Computed values

We ran r²SCAN on VMo4Si3 in I4/mcm (remark: metallic, and in good metals electrons carry most of the heat) and found that its B/G is 1.87, its speed of sound (longitudinal) is 7.43 km s⁻¹, its transverse acoustic velocity is 4.15 km s⁻¹, its average acoustic velocity is 4.62 km s⁻¹, its Debye temperature T_D is 572 K and its minimum lattice thermal conductivity is 1.5 W/m·K.

When V4ZnAlN2 in P-6m2 is calculated with r²SCAN, the compression modulus is 172 GPa.

When LaAg4Au in F-43m is calculated with r²SCAN, the calculated SOC-corrected band gap is 0.00 eV.

We ran r²SCAN on SrRuIrAs2 in I-4m2 and found that its CIELAB lightness L* is 71, its CIE 1976 a* coordinate is 4, its colour coordinate b* is 2 and its CIELAB chroma C* is 5.

We ran r²SCAN on YPt9In2 in P4/mmm and found that its mean Bader atomic volume of yttrium is 12.0 Å³, its mean Bader atomic volume of platinum is 17.8 Å³ and its mean Bader atomic volume of indium is 12.8 Å³.

When CaRu2GaC in Cmcm is calculated with r²SCAN, the compression modulus is 146 GPa.

We ran HSE06 on Na3Ba(O2)4 in I4/mmm and found that its calculated spin-resolved band gap (one channel) is 4.64 eV.

When Sr2RuIrO6 in R-3 is calculated with r²SCAN, the V/N is 12 Å^3/atom.